Computed values

CaAg8In4 in I4/mmm was studied in r2SCAN meta-GGA, where its distance between the nearest silver and indium atoms equals 2.82 Å, its first-neighbor distance r(Ag–Ag) equals 2.87 Å and its distance between the nearest calcium and silver atoms equals 3.37 Å.